DFT results

PbCaPBr [Pmm2, #25]
functional: r2SCAN
heat of formation: -1.0 eV atom⁻¹

AuPtCs2F6 [Fm-3m, #225]
functional: PBEsol
remark: doubtful: it includes the strain energy of another functional's geometry
heat of formation: -1.9 eV atom⁻¹